Simulation summary

Calculations on BaSrTi2O6 (Pmm2) (2 + 2 superlattice) with revPBE yield a volume per atom of 13 Å³/atom.
Calculations on PdBrCl (P2/c) (2 + 2 superlattice) with rev-vdW-DF2 yield a volume per atom of 26 Å³/atom.
With SevenNet-l3i5 (machine-learned potential), we obtain for TiSnSe4 (I-4) (1 + 1 superlattice) a Hill-averaged shear modulus GH of 4.86 GPa, an aggregate Young's modulus Y (VRH) of 12.67 GPa, a frequency of the highest optical mode at Γ in the computed cell of 311.0 1/cm, a ν_VRH of 0.303, an isotropic aggregate VP of 2.057 km/s and a polycrystalline transverse sound velocity of 1.094 km/s.
With DFT-LDA, we obtain for a freestanding sheet of BiSbTe3 (two layers, parallel, Te over Te) an ionization energy of 5.1 eV.
Calculations on ordered In0.5Al0.5Sb (R3m) with PET-OMat-S (machine-learned potential) yield a formation energy of -0.1 eV atom⁻¹.
With GGA-PBEsol, we obtain for Rb2Au6P2IBr (P3m1) (2 + 2 superlattice) a volume per atom of 30 Å³/atom.
With PBE+D3(BJ), we obtain for a freestanding sheet of PtS2 (two layers, parallel, S over Pt) a lattice parameter a of 3.537 Å, a mean NN distance of 2.388 Å, a vertical height h between the lowest and highest atoms of 7.850 Å and a center-to-center interlayer distance of 5.369 Å.
With GGA-PBE, we obtain for ordered Ba0.5Sr0.5F2 (P4/mmm) (1 + 1 superlattice) a formation energy of -3.9 eV atom⁻¹.
Calculations on a freestanding sheet of WSeTe with LAK yield a calculated band gap of 1.6 eV.
With GGA-PBE, we obtain for MnFeCo6 (Pmm2) (1 + 1 superlattice) (remark: doubtful) a volume per atom of 11 Å³/atom.
Calculations on ZnCdSeTe (P3m1) (1 + 1 superlattice) with GGA-PBEsol yield a volume per atom of 28 Å³/atom.
Calculations on a sheet of TaS2 with r²SCAN yield a density of states within about 0.2 eV of the Fermi energy of 0.520 states/eV per atom.
With WC, we obtain for IrPt (P-6m2) (3 + 3 superlattice) a density of states within about 0.4 eV of the Fermi energy of 1.383 states/eV per atom.
Calculations on TaAs2 (C2/m) with DFT-LDA (remark: doubtful: it includes the strain energy of another functional's geometry) yield a formation energy of -0.5 eV atom⁻¹.
Calculations on Cd2MnNiO4 (P3m1) (1 + 1 superlattice) with DFT-LDA (remark: not the ground state) yield a spin polarization P close to the Fermi level of -30.40 %.
With GGA-PBE, we obtain for CuGaSeS (I212121) (1 + 1 superlattice) a mh* (harmonic average over directions) of 0.169 m0.